SrRhCoAs2 (I-4m2), (100) surface, 5.9 Å film by DFT (PBEsol) -> surface energy σ 1.20 J/m²